DFT results

## rhombohedral LiOsF6 (space group R-3, rhombohedral)
DFT-PBEsol results
cell volume per atom: 13.5 Å³/atom

## Zr5Si (space group Cmmm), on the lattice of Ta5Si
BEEF-vdW results
density of states N(E) averaged over approximately E_F ± 0.2 eV: 1.222 states/eV per atom

## trigonal AlB3P2As2 (space group P3m1, trigonal), (0001) plane strained biaxially by +2%, remaining dimensions unchanged
DFT-r2SCAN results
remark: without LO-TO splitting
highest-frequency Γ mode without LO–TO splitting: 737 1/cm

## Ni4CuAl3 (space group P4/mmm)
DFT-HSE06 results
remark: doubtful: it includes the strain energy of another functional's geometry
ΔH_f: -0.53 eV atom⁻¹

## rhombohedral Ta2W4Mo (space group R-3m, rhombohedral)
DFT-HSE06 results
remark: without LO-TO splitting
highest-frequency Γ mode without LO–TO splitting: 248 1/cm

## tetragonal ZnCdAt4 (space group I-4, tetragonal), (1+1) SL
DFT-PBEsol results
cell volume per atom: 41.1 Å³/atom

## α-SnS (space group Pnma, orthorhombic)
MS1 results
remark: doubtful: the cell may not be fully relaxed
calculated band gap: 0.91 eV
lab value: band gap = 1.1 eV

## cubic diamond (C), +1.2% strain applied along the [111] axis
MACE-MPA-0 (machine-learned potential) results
strain-induced change in total energy: 2.584 meV atom⁻¹
σ (uniaxial, tension positive): 11.90 GPa

## tetragonal HfZn3 (space group P4/mmm, tetragonal)
DFT-PBEsol results
min. optical phonon freq. at Γ (imag. as negative): 105.2 1/cm

## Hf2NbIn (space group Cmmm)
DFT-r2SCAN results
density of states N(E) averaged over approximately E_F ± 0.4 eV: 0.928 states/eV per atom
ω_max(Γ) of the simulation cell: 183.0 1/cm

## Ga2AlBSb4 (space group P3m1), -2% biaxial strain in the (0001) plane
MACE-MPA-0 (machine-learned potential) results
cell volume per atom: 26.1 Å³/atom

## tetragonal Co2HfGa (space group P4/mmm, tetragonal)
DFT-PBEsol results
min. optical phonon freq. at Γ (imag. as negative): 114.0 1/cm